r2SCAN predicts that C_Si in diamond cubic elemental silicon (0 charge state, T_d symmetry) has a mean distance from C to 4 Si neighbours (for the defect's C, 64-site cell, one k-point) of 2.029 Å and a net spin moment of 0 μB.